DFT-PBEsol run on α-cristobalite SiO2(101) surface with 4.9 single silanol groups per nm², band of the Si-O stretch of OH bonded to Si (mixed with the motion of the slab's own bonds; bend of OH bonded to Si; 5 modes per cell) at the reacting site before the step Hf-O-H* + TiCl4 → Hf-O-TiCl3* + HCl (earlier: HfCl4 binds at O-H and loses Cl as HCl, then H2O replaces the grafted group's Cl with OH, releasing HCl (three times)), 1.6 nm² cell (remark: not checked against measurements) finished: infrared intensity I⊥ (per cell, field perpendicular to the surface plane) = 240 km/mol